aqueous [Sn(C2O4)(OH)3(H2O)]⁻, octahedral, singlet, ligand bound by 2 carboxyl O; ligand, in any protonation state: oxalate by ωB97M-V/SMD//B3LYP-D4 with 12 explicit outer waters -> Σq_IAO(outer H2O) -0.16 e
[Sn(C<sub>2</sub>H<sub>8</sub>N<sub>2</sub>)(C<sub>2</sub>H<sub>9</sub>N<sub>2</sub>)(OH)]²⁺ complex in water, seesaw, singlet, ligand bound by 3 amine N, protonated at amine N; ligand, in any protonation state: ethylenediamine by ωB97M-V/SMD//B3LYP-D4 with 12 explicit outer waters -> Σq_IAO(outer H2O) 0.12 e